Compound & Space group & Case & Functional & CBM depth below vacuum [eV] \\
\hline
CuC4N2H4Cl2 & - & neutral C-on-N antisite in a sheet, 26-atom cell & WC & 4.8 \\
rhombohedral CuCoS$_2$ & #166 & (11$\bar{2}$0)-oriented surface, 8.3 Å film & r²SCAN & 5.3 \\
monoclinic Cd$_2$Hg$_2$STe$_3$ & #8 & (010)-oriented surface, 9.0 Å film & HISS & 4.0 \\
tetragonal BaAl$_2$Te$_4$ & #125 & (101)-oriented surface, 5.2 Å film & N12 & 2.6 \\
perovskite YGaO3 & Pnma & (001) surface, 10.5 Å film & DFT-LDA & 3.8 \\
SrTe3 & P-421m & (100) surface, 3.9 Å film & HSE & 3.6 \\
rhombohedral potassium azide & #166 & (11$\bar{2}$0)-oriented surface, 8.3 Å film & SCAN+rVV10 & 0.8 \\
Cd2ZnS2Te & Imm2 & (100) surface, 8.3 Å film & r²SCAN-L & 3.9 \\
monoclinic potassium dioxodithiomolybdate & #15 & (001)-oriented surface, 8.2 Å film & WC & 3.2 \\
ilmenite-type zinc tin trioxide & - & (0001)-oriented surface, 4.7 Å film & GGA-PBEsol & 4.3 \\
orthorhombic MgZn$_2$Te$_3$ & #20 & (110)-oriented surface, 17.7 Å film & HISS & 3.5 \\
fergusonite LuNbO4 & C2/c & (010) surface, 10.8 Å film & rev-vdW-DF2 & 4.0 \\